Crystal, Theory, Remark, "Rate constant k_hop(100 °C) per path, easiest direction [s⁻¹]", "Rate constant k_hop(250 °C) per path, easiest direction [s⁻¹]", "Rate constant k_hop(400 °C) per path, easiest direction [s⁻¹]"
single Cu adatom on Cu(111) with a 3:1 Cu:W mixed surface layer, transition-state theory on PBEsol, "not checked against measurements; the added element's arrangement is assumed; only a scale, as the barrier is under 3 kT", 1.2e+11, 2.6e+11, 4.2e+11